[r2SCAN+rVV10] CsCuTiSe3 (P21/m): average volume per atom = 25.4 Å3/atom
[DFT-r2SCAN] Ac3YK4O8 (R-3m): nearest-neighbour bond length d(Y–O) = 2.37 Å, nearest-neighbour bond length d(Ac–O) = 2.51 Å, nearest-neighbour bond length d(K–O) = 2.85 Å
[DFT-r2SCAN] Sr2Ag (C2/m): zz component of the Ag electric-field-gradient tensor in its principal axis system = -3.81 ×10²¹ V/m², EFG asymmetry parameter η at the Ag site = 0.88
[r2SCAN+U] PuEuBa2O6 (P2_1/c): absolute value of the spin moment μS at the Eu site (SOC included) = 5.91 μ_B, absolute value of the spin moment μS at the Pu site (SOC included) = 2.60 μ_B
[DFT-r2SCAN] Ca2AuZn4Si3 (P-4m2): ΔHf = -0.37 eV atom⁻¹
[DFT-r2SCAN] Fe5Y2B4 (Fmmm): unscreened free-carrier plasma energy ħω_p = 2.40 eV, minimum unscreened plasma energy over polarizations = 1.97 eV, lowest plasmon energy = 16.47 eV, solar energy absorption of an opaque layer = 49 %, T_vis of a 10 nm film = 28 %, energy width ΔE of the hyperbolic window = 0.00 eV
[DFT-r2SCAN] AgZrB2O6 (C2/c): ⟨V_Bader⟩(Ag) = 16.1 Å³, ⟨V_Bader⟩(Zr) = 9.8 Å³, ⟨V_Bader⟩(B) = 1.6 Å³, ⟨V_Bader⟩(O) = 13.6 Å³
[DFT-r2SCAN] Ir2RhScB2 (Cmmm): electronic DOS at the Fermi energy = 0.24 per eV per atom
[DFT-r2SCAN] MoWTa (P3m1): electronic DOS at the Fermi energy = 0.43 per eV per atom
[DFT-r2SCAN] Sc3ZnGa (Cmcm): maximum ρλ over the transport axes = 53.1 ×10⁻¹⁶ Ω m², degree of transport spin polarisation = -6 %
[DFT-HSE06] HgCu2SiTe3Se (Cm): computed Eg (direct) = 0.81 eV, bandgap calculated with spin–orbit coupling (SOC) = 0.56 eV, computed min. direct gap (incl. SOC) = 0.67 eV
[DFT-r2SCAN] Pt5CoNb2 (Amm2) (remark: metallic, and in good metals electrons carry most of the heat): bulk/shear modulus ratio = 2.44, longitudinal acoustic velocity = 4.87 km/s, shear-wave speed cs = 2.50 km/s, average sound velocity = 2.80 km/s, characteristic Debye temperature Θ = 337 K, minimal lattice thermal conductivity (k_min) = 0.89 W/(m·K)
[DFT-r2SCAN] La3Sr (P4/mmm): La–La nearest-neighbor distance = 3.67 Å, Sr–Sr nearest-neighbor distance = 3.82 Å
[r2SCAN+U+rVV10] VSnTlI6 (P312): net magnetic moment μ = 0.00 Bohr magnetons per atom
[r2SCAN+U] Ca2MnNbO6 (P21/c): net magnetic moment μ = 0.00 Bohr magnetons per atom
[r2SCAN+rVV10] Ba2SiTe2Se2 (P2_1/m): centre of gravity of the occupied Te 5p states with respect to the top of the valence band = -1.59 eV, occupation n_4p per Se atom = 4.9, centre of gravity of the occupied Se 4p states with respect to the top of the valence band = -2.25 eV
[DFT-r2SCAN] Pt4CaP2 (P4_2/mnm): maximum ρλ over the transport axes = 21.3 ×10⁻¹⁶ Ω m²
[DFT-HSE06] Ca3Te2Se (P-3m1): computed band gap = 2.28 eV
[DFT-r2SCAN] Al7Ni2Ca3 (R-3m): average volume per atom = 18.6 Å3/atom
[DFT-HSE06] MgSiF6·6H2O (P2_1/c): computed band gap = 7.95 eV
[DFT-r2SCAN] La10Ga3Te3 (P-62m): zz component of the Ga electric-field-gradient tensor in its principal axis system = -2.84 ×10²¹ V/m², EFG asymmetry parameter η at the Ga site = 0.75, modulus of the gallium nuclear quadrupole coupling e²Qq/h = 11.7 MHz, highest pure quadrupole resonance frequency of gallium = 6.39 MHz, zz component of the Te electric-field-gradient tensor in its principal axis system = 3.74 ×10²¹ V/m², EFG asymmetry parameter η at the Te site = 0.24
[r2SCAN+rVV10 shifted to the HSE06 gap] CsLiNbCl6 (P-31c): refractive index for 589 nm light polarised normal to the c axis = 1.68, refractive index at 589 nm for light polarized along c = 1.76
[DFT-r2SCAN] FeNi (Fd-3m): optical dielectric constant (real part, 633 nm) = -4.2, ε″(633 nm) = 25
[r2SCAN+rVV10] Sn3KBr7 (C2/m): mean Bader effective charge QB of K = 0.88 e, mean Bader effective charge QB of Sn = 1.20 e, mean Bader effective charge QB of Br = -0.64 e